Simulation summary

TiNbSb [Pnma] was studied in r²SCAN, where its dNN(Nb–Sb) equals 2.78 Å and its dNN(Ti–Sb) equals 2.84 Å. CaIn4SnSe8 [R3m] was studied in r2SCAN+rVV10, where its ⟨V_Bader⟩(Ca) equals 15.9 Å3, its ⟨V_Bader⟩(In) equals 19.1 Å3, its ⟨V_Bader⟩(Sn) equals 21.9 Å3 and its ⟨V_Bader⟩(Se) equals 35.2 Å3.